Calculated properties

Sc10SnSiSe8 (#83) by r2SCAN => cell volume per atom 21.0 Å³ per atom